formula & symmetry & system & theory & result \\
\hline
MnSeF & P3m1 & - & hybrid DFT (HSE06) & density of states within about 0.2 eV of the Fermi energy 0.224 states/eV per atom; spin polarization near the Fermi level 99.84 %; largest atomic spin magnetic moment 4.178 Bohr magnetons \\
Sc3AsTe2 & C2/c & (010) surface, 12.0 Å film & DFT (r2SCAN) & density of states within about 0.2 eV of the Fermi energy 0.684 states/eV per atom \\
Y2GaTe & Cmcm & (001) surface, 6.2 Å film & DFT (LDA) & density of states within about 0.2 eV of the Fermi energy 1.097 states/eV per atom \\
Pt2B & Pnnm & - & DFT (LDA) & density of states within about 0.2 eV of the Fermi energy 0.243 states/eV per atom \\
ZrAu2Al & P63/mmc & (10-10) surface, 7.6 Å film & DFT-PBEsol & density of states within about 0.2 eV of the Fermi energy 0.678 states/eV per atom \\
monoclinic S₂Se₂SnZr & C2/m & 2D sheet, 2-layer stack & DFT (LDA) & density of states within about 0.2 eV of the Fermi energy 0.240 states/eV per atom \\
orthorhombic CoNi₂Te₂ & Ibam & - & HISS & density of states within about 0.2 eV of the Fermi energy 0.322 states/eV per atom \\
FeCo8 & I4/mmm & (100) surface, 7.4 Å film & DFT (r2SCAN) & density of states within about 0.2 eV of the Fermi energy 0.940 states/eV per atom; spin polarization near the Fermi level -73.02 %; largest atomic spin magnetic moment 2.792 Bohr magnetons \\